Calculated properties

PBEsol predicts that a neutral Pd vacancy in LiLuPdGe (space group F-43m) (32-atom cell) has a computed HOMO-LUMO gap of 0.092 eV.

MGGAC predicts that Ca3Y3P3Te2S (space group Cm) has a computed VBM–CBM gap of 1.28 eV.

PBEsol predicts that a (101)-oriented Ag₂PdSc₃ surface (space group P4/mmm) (9.5 Å slab) has a surface energy of 1.53 J m⁻².

MACE-MPA-0+D3(BJ) (machine-learned potential) predicts that Ga₂SSeTe (space group Cc) has an incompressibility of 36 GPa.

HSE06 gives a (100)-oriented O₃VY surface (space group Pnma) (8.4 Å slab) an electron affinity (EA) of 2.27 eV.

PBEsol+DMFT predicts that a (110)-oriented AlCoCu₃ surface (space group I4mm) (3.8 Å slab) has a largest screened d-shell local moment in the paramagnetic phase of 1.447 μ_B, a largest equal-time local magnetic moment of any d shell of 1.794 μ_B and a ratio of the quasiparticle effective mass to the band mass of 5.427.

HSE06 gives SeZn (space group R3m) a computed VBM–CBM gap of 2.36 eV. Measurements on SeZn (F-43m) find a band gap of 2.6 eV (300 K).

r²SCAN+D3(BJ)-ATM gives an ultrathin sheet of PtSSe₃Zr (space group Pm) (3 monolayers) (remark: doubtful) a reciprocal of the direction-averaged inverse hole effective mass of 0.664 m_0.

rVV10 gives Se substituting for I (site 2 of 4) in MoI3 (space group Pmmn) (1 in 24) (remark: doubtful: this method may have relaxed the cell to another structure than the given one) a substitution energy E_sub of 0.91 eV.

HSE06 gives a niobium atom occupying a titanium lattice site (Nb_Ti) in Cu₄RhTi (space group F4̄3m) (on 1 of 4 sublattice sites) a density of electronic states g(E) within roughly 0.4 eV on either side of the Fermi level of 0.459 states/eV per atom.

MS0 gives an ultrathin sheet of MoSe₄Ta a density of electronic states g(E) within roughly 0.4 eV on either side of the Fermi level of 0.488 states/eV per atom.

DD-r²SCANH gives a neutral indium vacancy (V_In) (site 2 of 2) in In₂N₈Sc₃Y₃ (space group P2/m) (calculated in a cell of 32 atoms) a computed max. energy gap near E_F of 0.908 eV, a computed HOMO-LUMO gap of 0.000 eV, a total spin magnetic moment of the cell of 3 μ_B and a maximum local spin moment of 0.321 μ_B.

BEEF-vdW gives Zr4RhCu3 (space group R-3m) a density of electronic states g(E) within roughly 0.4 eV on either side of the Fermi level of 0.896 states/eV per atom.

LDA gives Ta5NbMo6 (space group Immm) a density of electronic states g(E) within roughly 0.4 eV on either side of the Fermi level of 0.724 states/eV per atom.

LDA gives Al₅Co₂Ta (space group P2/m) a computed VBM–CBM gap of 0.00 eV.

HSE06 predicts that a (100) film of Ni2AgSn (about 9 Å thick ({0001} on the underlying hexagonal axes), with Sb for the outermost Sn) has a density of electronic states g(E) within roughly 0.2 eV on either side of the Fermi level of 0.401 states/eV per atom.

LDA predicts that the (010) surface of SrBiO2Cl (space group P21/m) (6.3 Å film) has a valence band maximum below the vacuum level of 5.53 eV.

HSE06 predicts that Cr₃N₂ (space group R3̄c) has a computed VBM–CBM gap of 0.00 eV.

HISS+SOC predicts that a (100)-oriented film of BaNi₂Si (thickness of about 10 Å, with substitution of the outermost Ba by Ca) has a density of electronic states g(E) within roughly 0.2 eV on either side of the Fermi level of 0.276 states/eV per atom.

HSE06 predicts that Ti2ZnGe3 (space group Amm2) (remark: doubtful: it includes the strain energy of another functional's geometry) has a heat of formation of -0.41 eV per atom.

PBEsol gives a neutral Ni vacancy in Ta2Pd9Ni (space group P4/mmm) (48-atom cell, from the pure elements) a formation enthalpy of 0.58 eV.

PBEsol+D3 gives F₂H₃K₅ (space group C2/m) a mean atomic volume of 20.0 A^3/atom.

PBEsol predicts that Pt6Pd5Ga (space group Immm) has a heat of formation of -0.18 eV per atom.

r2SCAN gives the (10-10) surface of UPtAl (space group P-62m) (17.8 Å film) a density of electronic states g(E) within roughly 0.2 eV on either side of the Fermi level of 0.929 states/eV per atom, a spin polarization near the Fermi level of 42.34 % and a maximum local spin moment of 2.646 μ_B.

r2SCAN predicts that a neutral Co vacancy in Co3Si (space group Pm-3m) (32-atom cell) has a density of electronic states g(E) within roughly 0.4 eV on either side of the Fermi level of 0.783 states/eV per atom, a spin polarization near the Fermi level of -44.81 %, a total spin magnetic moment of the cell of 33.97 μ_B and a maximum local spin moment of 1.643 μ_B.

PBEsol predicts that the (001) surface of Pd5AuIn6 (space group P2/m) (20.9 Å film) has a density of electronic states g(E) within roughly 0.2 eV on either side of the Fermi level of 0.361 states/eV per atom.

r2SCAN gives Al5As4Sb (space group Cm) a lattice parameter along the a axis of 7.069 Å, a lattice constant b of 20.44 Å and a length of lattice vector c of 4.083 Å.

LDA gives a (100)-oriented Cu₂S₄SiSr surface (space group I4̄2m) (6.1 Å slab) (remark: doubtful: it includes the strain energy of another functional's geometry) a surface energy of 0.63 J m⁻².

r²SCAN+rVV10 predicts that a (110)-oriented BNi surface (space group I4₁/amd) (6.2 Å slab) has a surface energy of 1.88 J m⁻².

PBEsol predicts that a (100)-oriented BrOSm surface (space group P4/nmm) (3.9 Å slab) has a work function φ of 5.71 eV.

HSE06 predicts that a neutral H interstitial in Cd2Zn5S6Te (space group R3m) (42-atom cell) (remark: doubtful: the run may have ended in a false, metastable or unconverged electronic or spin state) has a computed max. energy gap near E_F of 0.404 eV.

r2SCAN gives a tantalum atom occupying a hafnium lattice site (Ta_Hf) in HfO₄Sn (space group Pmn2₁) (on 1 of 4 sublattice sites) a lattice parameter along the a axis of 3.202 Å, a lattice constant b of 9.642 Å, a length of lattice vector c of 4.811 Å, an average distance from the dopant site to its 6 nearest neighbors of 2.022 Å and a volumetric strain based on volume per atom of 0.795 %.